First-principles data

When the tetragonal Ta4TiW5(101) surface (space group P4/mmm) (9.4-Å-thick slab) is calculated with HSE06 (remark: doubtful: it includes the strain energy of another functional's geometry), the surface energy is 3.39 J/m².
When Va(Ti)⁰ in a sheet of MnTe6Ti2 (27 atoms per supercell, pure elements as reference) is calculated with PBEsol, the formation energy is 3.56 eV.